First-principles data

Ga4Se4TeS (Imm2), 1 + 1 superlattice by GGA-PBEsol => energy at which optical absorption first reaches 10 per micrometre 2.566 eV, reflectivity at 589 nm 26.64 %, optical constant n at 589 nm 3.129, k (589 nm) 0.110, optical constant n at 193 nm 1.708, k (193 nm) 2.080
Zr2GaC (R3m) by GGA-PBEsol => heat of formation -0.78 eV atom⁻¹
HfPtCo₄ (F4̄3m, #216) by SevenNet-0 (machine-learned potential) => G_Hill 49.50 GPa, Hill-averaged Young's modulus 137.4 GPa, elastic constant C11 272.1 GPa, elastic constant C12 171.1 GPa, elastic constant C44 48.84 GPa, highest phonon frequency at q = 0 for the cell used in the calculation 278.7 1/cm
SrCaO2 (R-3m), 2 + 2 superlattice by MACE-MPA-0+D3(BJ) (machine-learned potential) => B_0 100 GPa
Zr2CN (P4/mmm), 1 + 1 superlattice by r²SCAN => N(E) within ~0.4 eV of E_F 0.242 states/eV per atom, G_Hill 185.5 GPa, Hill-averaged Young's modulus 445.7 GPa, Hill-averaged Poisson ratio 0.201, longitudinal wave velocity of the polycrystalline aggregate 8.486 km/s, polycrystalline shear wave velocity 5.191 km/s
MgSnN₂ (Cm, #8) by PBEsol+D3(BJ) (remark: doubtful: it includes the strain energy of another functional's geometry) => heat of formation -0.48 eV atom⁻¹
InSb₂Se, freestanding sheet, bilayer, 180° twist, Sb on top of Se by HSE06+D3(BJ) => N(E) within ~0.2 eV of E_F 0.380 states/eV per atom
ordered Pd₃Se₀.₅S₀.₅ (Amm2, #38), 1/1 SL by HISS => N(E) within ~0.4 eV of E_F 0.250 states/eV per atom